DFT results

## TaPtAl (100) surface [F4̄3m], TaAl-terminated, with Pt beneath, from the bulk band edges
hybrid DFT (HSE06) results
electron affinity (EA): 3.6 eV

## Mg₃MoO₆ (112̄0) surface [R3], O-terminated, with 2 O beneath, from the bulk band edges
hybrid DFT (HSE06) results
electron affinity (EA): 4.8 eV

## CaCu2O3 [Pmmn], (001) surface, ending in Ca over O, from the bulk band edges
DFT (r2SCAN) results
remark: The ionisation energy lies outside the usual range, so it may be wrong
electron affinity (EA): 0.6 eV

## tetragonal zirconium(IV) oxide (001) surface, O-terminated, with Zr beneath, from the bulk band edges
DFT (r2SCAN) results
electron affinity (EA): 3.5 eV
observed: ZrO2 (phase not stated): electron affinity = 2.4 eV